## tetragonal TiSnSe4 (space group I-4m2, No. 119)
DFT-PBE results
cell volume per atom: 29 Å³/atom

## tetragonal Sn2GeSi (space group P-4m2, No. 115), under biaxial strain of -0.5% in the (001) plane
PBE+D3 results
remark: doubtful: the k-mesh, or the interpolation on it, may be too coarse; without LO-TO splitting
highest-frequency Γ mode without LO–TO splitting: 316 cm-1

## Pb2GeSiO8 (space group Pm)
DFT-PBEsol results
computed energy gap: 0.2 eV

## monoclinic SnSi2 (space group Cm, No. 8), under uniaxial strain of +3.6% in the [100] direction
r²SCAN+D3(BJ) results
cell volume per atom: 25 Å³/atom

## orthorhombic TaW4Mo3 (space group Cmmm, No. 65)
revTPSS results
cell volume per atom: 16 Å³/atom

## cubic V6Mn2Co4C (space group Fd-3m, No. 227)
DFT-PBE results
formation enthalpy: -0.2 eV atom⁻¹

## Sb2O2Te (space group R3m)
rev-vdW-DF2 results
remark: doubtful
directionally averaged hole effective mass (harmonic mean): 0.194 m_0

## cubic perovskite barium titanate, under uniaxial strain of -3.6% in the [110] direction
DFT-PBEsol results
remark: doubtful
directionally averaged hole effective mass (harmonic mean): 0.564 m_0